Computed values

Crystal  Space group  Method  d ln M/d ln V  Inverse volume compressibility [GPa]
CoNi₂  Pm  r²SCAN  0.54  220